Calculated properties

## SrMg4Ga2 (space group Cmmm), (151) surface
DFT (r2SCAN) results
surface energy: 0.81 J/m²

## NOTi4(110) slab (space group No. 43)
DFT (r2SCAN) results
surface energy: 2.47 J/m²

## Hf2NTi(10-10) slab (space group No. 194)
DFT (r2SCAN) results
surface energy: 1.90 J/m²

## Fe3Si2Zr(20-21) slab (space group No. 191)
DFT (r2SCAN) results
surface energy: 2.20 J/m²

## spiroffite (Mn2O8Te3), (111) surface
r²SCAN+U results
surface energy: 0.40 J/m²

## Br2CuRb(112) slab (space group No. 63)
r²SCAN+rVV10 results
surface energy: 0.28 J/m²

## Fe2Pd(100) slab (space group No. 227)
DFT (r2SCAN) results
surface energy: 2.02 J/m²

## SrNb2Sb2O9 (space group I4/mmm), (103) surface
DFT (r2SCAN) results
remark: perhaps lowered by a distortion
surface energy: 0.51 J/m²

## ordered In0.875Ga0.125As(100) slab (space group No. 216)
r²SCAN+rVV10 results
surface energy: 0.88 J/m²

## BCoMo(013) slab (space group No. 62), ISPIN = 1
DFT (r2SCAN) results
surface energy: 3.53 J/m²

## Sc4Zn(001) slab (space group No. 139)
DFT (r2SCAN) results
surface energy: 1.17 J/m²

## ordered Mg0.8Zn0.2Se(100) slab (space group No. 4)
DFT (r2SCAN) results
surface energy: 0.47 J/m²

## AgInSiSe4 (space group I-4), (121) surface
r²SCAN+rVV10 results
remark: may be polar
surface energy: 0.68 J/m²

## SbSeBr (space group Pnma), (201) surface
r²SCAN+rVV10 results
surface energy: 0.22 J/m²

## Ca2Pt3Sn5(100) slab (space group No. 36)
DFT (r2SCAN) results
surface energy: 0.90 J/m²

## BK2LiO3(111) slab (space group No. 5)
DFT (r2SCAN) results
surface energy: 0.52 J/m²

## Ba5O2Sb2(101) slab (space group No. 9)
r²SCAN+rVV10 results
surface energy: 0.63 J/m²

## F4LaTl(101) slab (space group No. 123)
DFT (r2SCAN) results
surface energy: 0.33 J/m²

## ordered HgGe0.5Si0.5As2(211) slab (space group No. 82)
r²SCAN+rVV10 results
surface energy: 0.68 J/m²

## BSe4Y5(310) slab (space group No. 87)
DFT (r2SCAN) results
surface energy: 0.73 J/m²

## Cs5Te3(121) slab (space group No. 87)
DFT (r2SCAN) results
surface energy: 0.16 J/m²

## Ag6In2Zn(100) slab (space group No. 136)
DFT (r2SCAN) results
surface energy: 0.89 J/m²

## B6O13Zn4(110) slab (space group No. 217)
r²SCAN+rVV10 results
surface energy: 1.48 J/m²

## Cu3SbTe4(111) slab (space group No. 121)
DFT (r2SCAN) results
surface energy: 0.30 J/m²